Simulation summary

MgCd2Te3 [P3m1], (11-20) surface, 9.3 Å film by PBE+D3(BJ) => E_vac − E_CBM 3.74 eV
Sn₃SeTe₂ [No. 164], (112̄0) slab, 4.5 Å slab by DFT (r2SCAN) => E_vac − E_CBM 3.70 eV
LuYO3 [P3m1], (11-20) surface, 3.6 Å film by HSE06@PBE => E_vac − E_CBM 1.73 eV
cubic GaP, (110) slab, 3.9 Å slab by HSE06@PBE => E_vac − E_CBM 3.44 eV [experiment: electron affinity = 3.45 eV (single crystal, (110) face, cleaved surface, approximate preliminary value, photoemission)]